DFT results

SevenNet-l3i5 (machine-learned potential) run on rhombohedral LiScSnPbO₆ (R3, rhombohedral) finished: C44 = 52.27 GPa, highest Γ-point phonon frequency of the simulation cell = 589.4 cm^-1, VRH Poisson's ratio = 0.288, longitudinal acoustic velocity (polycrystalline average) = 5.430 km s⁻¹, polycrystalline shear wave velocity = 2.965 km s⁻¹, Debye temperature (elastic) = 424.7 K
PBEsol run on cubic Ca₆SnSe₂S₆ (Fm3̄m, cubic) finished: C44 = 26.11 GPa, VRH Poisson's ratio = 0.235, longitudinal acoustic velocity (polycrystalline average) = 5.406 km s⁻¹, polycrystalline shear wave velocity = 3.182 km s⁻¹, Debye temperature (elastic) = 361.4 K
MACE-MPA-0 (machine-learned potential) run on K2AgNbO4 (I-4) finished: C44 = 17.95 GPa, VRH Poisson's ratio = 0.356, longitudinal acoustic velocity (polycrystalline average) = 3.923 km s⁻¹, polycrystalline shear wave velocity = 1.855 km s⁻¹, Debye temperature (elastic) = 227.1 K
PBEsol run on trigonal CsScMnCl₆ (cesium scandium manganese chloride) (P312, trigonal) finished: C44 = 6.34 GPa, largest local magnetic moment (spin contribution) = 4.432 μB, VRH Poisson's ratio = 0.326, longitudinal acoustic velocity (polycrystalline average) = 3.176 km s⁻¹, polycrystalline shear wave velocity = 1.613 km s⁻¹, Debye temperature (elastic) = 171.0 K
PET-OMat-S (machine-learned potential) run on tetragonal ScPt₅P (scandium platinum phosphide) (P4/mmm, tetragonal) finished: C44 = 59.32 GPa, VRH Poisson's ratio = 0.342, longitudinal acoustic velocity (polycrystalline average) = 4.330 km s⁻¹, polycrystalline shear wave velocity = 2.122 km s⁻¹, Debye temperature (elastic) = 282.5 K
PET-OMat-S (machine-learned potential) run on trigonal SrSn₂Ge₂ (strontium tin germanide) (P3̄m1, trigonal) finished: C44 = 27.61 GPa, VRH Poisson's ratio = 0.306, longitudinal acoustic velocity (polycrystalline average) = 3.429 km s⁻¹, polycrystalline shear wave velocity = 1.812 km s⁻¹, Debye temperature (elastic) = 197.4 K
PBEsol run on cubic IrPTe (P2₁3, cubic) finished: C44 = 88.97 GPa, VRH Poisson's ratio = 0.245, longitudinal acoustic velocity (polycrystalline average) = 5.457 km s⁻¹, polycrystalline shear wave velocity = 3.171 km s⁻¹, Debye temperature (elastic) = 398.1 K
PET-MAD-S 1.6 (machine-learned potential) run on hexagonal Mo₄ZnAlC₂ (molybdenum zinc aluminum carbide) (P6̄m2, hexagonal) finished: C44 = 110.5 GPa, VRH Poisson's ratio = 0.259, longitudinal acoustic velocity (polycrystalline average) = 6.110 km s⁻¹, polycrystalline shear wave velocity = 3.483 km s⁻¹, Debye temperature (elastic) = 485.5 K
PBEsol run on cubic Ru-Cu-Ti compound RuCuTi₂ (Fm3̄m, cubic) finished: C44 = 82.05 GPa, VRH Poisson's ratio = 0.394, longitudinal acoustic velocity (polycrystalline average) = 5.642 km s⁻¹, polycrystalline shear wave velocity = 2.364 km s⁻¹, Debye temperature (elastic) = 329.9 K
SevenNet-l3i5+D3(BJ) (machine-learned potential) run on tetragonal Cs₂NaAuO (cesium sodium gold oxide) (P4/mmm, tetragonal) finished: C44 = 10.32 GPa, VRH Poisson's ratio = 0.258, longitudinal acoustic velocity (polycrystalline average) = 2.516 km s⁻¹, polycrystalline shear wave velocity = 1.437 km s⁻¹, Debye temperature (elastic) = 150.5 K
MACE-MPA-0 (machine-learned potential) run on tetragonal Au-Zn-Al compound Au₃ZnAl₂ (P4/mmm, tetragonal) finished: C44 = 31.49 GPa, VRH Poisson's ratio = 0.425, longitudinal acoustic velocity (polycrystalline average) = 3.427 km s⁻¹, polycrystalline shear wave velocity = 1.240 km s⁻¹, Debye temperature (elastic) = 165.2 K
LDA run on PbBi2SnO6 (R3) (remark: doubtful: the cell is unstable against strain in DFT) finished: C44 = 29.81 GPa, VRH Poisson's ratio = 0.427, longitudinal acoustic velocity (polycrystalline average) = 3.481 km s⁻¹, polycrystalline shear wave velocity = 1.242 km s⁻¹, Debye temperature (elastic) = 169.3 K
PET-OMat-S (machine-learned potential) run on rhombohedral Hg₄Be₃Se₂Te₅ (R3m, rhombohedral) finished: C44 = 18.32 GPa, VRH Poisson's ratio = 0.331, longitudinal acoustic velocity (polycrystalline average) = 3.036 km s⁻¹, polycrystalline shear wave velocity = 1.527 km s⁻¹, Debye temperature (elastic) = 166.3 K
SevenNet-l3i5 (machine-learned potential) run on rhombohedral Pd-Cu-Ni-In compound Pd₃CuNi₂In₆ (R3̄, rhombohedral) finished: C44 = 36.81 GPa, VRH Poisson's ratio = 0.437
PET-OMAD-S (machine-learned potential) run on tetragonal K₂MgSnTe₄ (potassium magnesium tin telluride) (I4̄2m, tetragonal) finished: C44 = 11.08 GPa, VRH Poisson's ratio = 0.247, longitudinal acoustic velocity (polycrystalline average) = 2.862 km s⁻¹, polycrystalline shear wave velocity = 1.659 km s⁻¹, Debye temperature (elastic) = 171.1 K
MACE-MPA-0 (machine-learned potential) run on tetragonal CuZn₂WAs₄ (copper zinc tungsten arsenide) (I4̄2m, tetragonal) finished: C44 = 11.78 GPa, VRH Poisson's ratio = 0.411
PET-OMAD-S (machine-learned potential) run on tetragonal Mg-Lu-Zr compound Mg₂Lu₂Zr (I4/mmm, tetragonal) finished: C44 = 44.74 GPa, VRH Poisson's ratio = 0.250, longitudinal acoustic velocity (polycrystalline average) = 3.577 km s⁻¹, polycrystalline shear wave velocity = 2.066 km s⁻¹, Debye temperature (elastic) = 235.5 K
SevenNet-l3i5 (machine-learned potential) run on TaNb2Ti2N5 (P3m1) finished: C44 = 107.7 GPa, VRH Poisson's ratio = 0.270, longitudinal acoustic velocity (polycrystalline average) = 7.553 km s⁻¹, polycrystalline shear wave velocity = 4.238 km s⁻¹, Debye temperature (elastic) = 638.0 K
SevenNet-l3i5 (machine-learned potential) run on hexagonal PdInO₂ (palladium indium oxide) (P6₃/mmc, hexagonal) finished: C44 = 24.38 GPa, VRH Poisson's ratio = 0.361, longitudinal acoustic velocity (polycrystalline average) = 5.007 km s⁻¹, polycrystalline shear wave velocity = 2.334 km s⁻¹, Debye temperature (elastic) = 319.5 K
PET-OMAD-S (machine-learned potential) run on tetragonal Ti-Mo-Au compound Ti₂MoAu (P4/mmm, tetragonal) finished: C44 = 47.16 GPa, VRH Poisson's ratio = 0.356, longitudinal acoustic velocity (polycrystalline average) = 4.700 km s⁻¹, polycrystalline shear wave velocity = 2.224 km s⁻¹, Debye temperature (elastic) = 296.8 K
PET-OMat-S (machine-learned potential) run on Mg5Hg3S8 (P3m1) finished: C44 = 17.20 GPa, VRH Poisson's ratio = 0.348, longitudinal acoustic velocity (polycrystalline average) = 4.306 km s⁻¹, polycrystalline shear wave velocity = 2.076 km s⁻¹, Debye temperature (elastic) = 239.2 K
PET-OMAD-S (machine-learned potential) run on tetragonal tantalum diarsenide (P4/nmm, tetragonal) finished: C44 = 64.64 GPa, VRH Poisson's ratio = 0.363
PBEsol run on RbNaCdF6 (P312) finished: C44 = 10.33 GPa, VRH Poisson's ratio = 0.336, longitudinal acoustic velocity (polycrystalline average) = 3.006 km s⁻¹, polycrystalline shear wave velocity = 1.494 km s⁻¹, Debye temperature (elastic) = 187.0 K
PET-MAD-S 1.6 (machine-learned potential) run on rhombohedral ordered InTe₀.₅S₀.₅ (R3m, rhombohedral) finished: C44 = 19.94 GPa, VRH Poisson's ratio = 0.303, longitudinal acoustic velocity (polycrystalline average) = 3.420 km s⁻¹, polycrystalline shear wave velocity = 1.817 km s⁻¹, Debye temperature (elastic) = 200.7 K
PBEsol run on tetragonal Rb₂NaTiOF₅ (I4mm, tetragonal) finished: C44 = 26.09 GPa, highest Γ-point phonon frequency of the simulation cell = 862.1 cm^-1, VRH Poisson's ratio = 0.255, longitudinal acoustic velocity (polycrystalline average) = 4.453 km s⁻¹, polycrystalline shear wave velocity = 2.554 km s⁻¹, Debye temperature (elastic) = 341.2 K
PET-OMAD-S (machine-learned potential) run on trigonal ordered YCuGe₀.₅Sn₀.₅ (P3m1, trigonal) finished: C44 = 68.70 GPa, VRH Poisson's ratio = 0.237, longitudinal acoustic velocity (polycrystalline average) = 4.804 km s⁻¹, polycrystalline shear wave velocity = 2.821 km s⁻¹, Debye temperature (elastic) = 345.9 K
PET-MAD-S 1.6 (machine-learned potential) run on tetragonal ordered HgS₀.₅Se₀.₂₅Te₀.₂₅ (I4̄, tetragonal) finished: C44 = 20.76 GPa, VRH Poisson's ratio = 0.376, longitudinal acoustic velocity (polycrystalline average) = 2.937 km s⁻¹, polycrystalline shear wave velocity = 1.308 km s⁻¹, Debye temperature (elastic) = 142.7 K
PET-OMat-S (machine-learned potential) run on Zr3VC2N2 (R-3m) (remark: not the ground state) finished: C44 = 159.8 GPa, VRH Poisson's ratio = 0.230, longitudinal acoustic velocity (polycrystalline average) = 7.968 km s⁻¹, polycrystalline shear wave velocity = 4.717 km s⁻¹, Debye temperature (elastic) = 683.2 K
MACE-MPA-0 (machine-learned potential) run on trigonal Mg₂V₄CN (P3̄m1, trigonal) finished: C44 = 51.76 GPa, VRH Poisson's ratio = 0.294, longitudinal acoustic velocity (polycrystalline average) = 6.620 km s⁻¹, polycrystalline shear wave velocity = 3.576 km s⁻¹, Debye temperature (elastic) = 505.9 K
MACE-MPA-0 (machine-learned potential) run on hexagonal Hf-Co-In compound Hf₃Co₂In₃ (P6̄2m, hexagonal) finished: C44 = 66.15 GPa, VRH Poisson's ratio = 0.298, longitudinal acoustic velocity (polycrystalline average) = 4.206 km s⁻¹, polycrystalline shear wave velocity = 2.258 km s⁻¹, Debye temperature (elastic) = 283.8 K
PBEsol run on trigonal Al₂NP (P3m1, trigonal) finished: C44 = 45.47 GPa, VRH Poisson's ratio = 0.296, calculated Vickers hardness (empirical relation) = 8.304 GPa, longitudinal acoustic velocity (polycrystalline average) = 8.319 km s⁻¹, polycrystalline shear wave velocity = 4.474 km s⁻¹, Debye temperature (elastic) = 603.7 K
PET-OMAD-S (machine-learned potential) run on tetragonal AgCd₂GaTe₄ (silver cadmium gallium telluride) (I4̄2m, tetragonal) finished: C44 = 21.95 GPa, VRH Poisson's ratio = 0.335, longitudinal acoustic velocity (polycrystalline average) = 3.324 km s⁻¹, polycrystalline shear wave velocity = 1.654 km s⁻¹, Debye temperature (elastic) = 173.9 K